Computed values

PET-OMAD-S (machine-learned potential) predicts that orthorhombic Zn2Pd3 in No. 69 has a mean atomic volume of 13.9 Å³/atom.

CHGNet 0.3.0 (machine-learned potential) gives tetragonal CoNi2Al3 in No. 123 (-1% (001) biaxial strain) a mean atomic volume of 11.8 Å³/atom.

PBEsol predicts that Mg5CuO6 in Cmmm has a mean atomic volume of 9.3 Å³/atom.

PBEsol gives orthorhombic CoAgGe2 in No. 31 (at a pressure of 1.5 GPa) a mean atomic volume of 15.0 Å³/atom.